Computed values

Task: estimate the r2SCAN ΔSCF on r2SCAN+rVV10 geometries result for an I atom (bonded to Zr; one of 4 alike) of intact adsorbed ZrI4 on silanol-terminated SiO₂ (α-cristobalite, (101) face) with 4.9 single ≡Si–OH sites per nm² (surface coverage 0.61 nm⁻²) (remark: not checked against measurements).
Answer: core-level I 3d5/2 binding-energy shift (relative to I bonded to Zr in gaseous ZrI4) -1.09 eV, initial-state part of the I 3d5/2 shift (relative to I bonded to Zr in gaseous ZrI4) -0.48 eV and final-state (screening) part of the I 3d5/2 shift (relative to I bonded to Zr in gaseous ZrI4) -0.61 eV